When a bilayer of MoSSe (Se-Mo-S from the bottom) on MoSSe (S-Mo-Se from the bottom) sliding from AbA BcB to AbA CaC stacking (at -2% biaxial strain, sites lettered from the bottom, anions in capitals) is calculated with optB86b-vdW (remark: not checked against measurements; sensitive to the choice of valence shells), the γDW (shear, Frenkel-Kontorova) is 0.906 eV/nm, the energy per unit length of a tensile strain soliton (FK model) is 1.446 eV/nm and the tensile soliton width (Frenkel-Kontorova model) is 7.10 nm.
We ran DFT (LDA) on a bilayer of BiTeBr (Br-Bi-Te from the bottom) on BiTeBr (Te-Bi-Br from the bottom) sliding from AbC AcB to AbC BaC stacking (atomic planes listed from the bottom, A/B/C for anions and a/b/c for cations) (remark: not checked against measurements) and found that its γDW (shear, Frenkel-Kontorova) is 0.493 eV/nm, its energy per unit length of a tensile strain soliton (FK model) is 0.816 eV/nm and its tensile soliton width (Frenkel-Kontorova model) is 4.74 nm.
We ran optB86b-vdW on a parallel bilayer of MoSi2N4 sliding from AbBcBbA BcCaCcB to AbBcBbA CaAbAaC stacking (anion sites in capitals, lowest plane first, at a biaxial strain of +2%) (remark: not checked against measurements) and found that its γDW (shear, Frenkel-Kontorova) is 1.600 eV/nm, its energy per unit length of a tensile strain soliton (FK model) is 2.622 eV/nm and its tensile soliton width (Frenkel-Kontorova model) is 10.96 nm.